CuAu-ordered CuInS2 by strained cells' levels (r2SCAN, without spin-orbit coupling) → electron deformation potential 4.9 eV
α-Ag3VO4 by strained cells' levels (r2SCAN, without spin-orbit coupling) → electron deformation potential 2.8 eV